1. Be4FrAs3 [P4/mmm]: r²SCAN theoretical smallest direct band-gap energy Eg,dir 1.12 eV, theoretical Eg^SOC 0.84 eV, theoretical direct band gap with SOC 1.00 eV
2. SnTi3Y4O14 [R-3m]: r²SCAN theoretical smallest direct band-gap energy Eg,dir 3.53 eV, theoretical Eg^SOC 3.50 eV
3. NpLi5N4 [Immm]: r²SCAN theoretical smallest direct band-gap energy Eg,dir 0.76 eV, theoretical Eg^SOC 0.58 eV
4. TaNbFe2Sb2 [Pm]: HSE06 theoretical smallest direct band-gap energy Eg,dir 1.56 eV, theoretical Eg^SOC 1.35 eV, theoretical direct band gap with SOC 1.53 eV
5. RbNaCu2I4 [I222]: HSE06 theoretical smallest direct band-gap energy Eg,dir 4.09 eV, theoretical Eg^SOC 3.58 eV, theoretical direct band gap with SOC 3.90 eV
6. Pt2KRbO4 [Amm2]: HSE06 theoretical smallest direct band-gap energy Eg,dir 1.34 eV
7. Mn2NiTe2 [Ibam]: HSE06 theoretical smallest direct band-gap energy Eg,dir 1.10 eV, theoretical Eg^SOC 0.70 eV
8. CdKPS4 [P2_1/m]: HSE06 theoretical smallest direct band-gap energy Eg,dir 3.18 eV, theoretical Eg^SOC 3.10 eV
9. lithium cobalt silicate [Pna2_1]: HSE06 theoretical smallest direct band-gap energy Eg,dir 5.04 eV
10. Rb2NiNp3O12 [R-3m]: HSE06 theoretical smallest direct band-gap energy Eg,dir 2.77 eV
11. PuMgBa2S5 [Cmc2_1]: HSE06 theoretical smallest direct band-gap energy Eg,dir 1.67 eV
12. Gd2BaO4 [Fd-3m]: HSE06 theoretical smallest direct band-gap energy Eg,dir 4.89 eV
13. VP3O9 [P212121]: HSE06 theoretical smallest direct band-gap energy Eg,dir 3.48 eV
14. K2LiTiP2 [Ibam]: r²SCAN theoretical smallest direct band-gap energy Eg,dir 0.74 eV
15. AlYCO [R-3m]: HSE06 theoretical smallest direct band-gap energy Eg,dir 1.96 eV, theoretical Eg^SOC 1.26 eV
16. CdHg2MgTe4 [I-42m]: r2SCAN+rVV10 theoretical smallest direct band-gap energy Eg,dir 0.72 eV, theoretical Eg^SOC 0.48 eV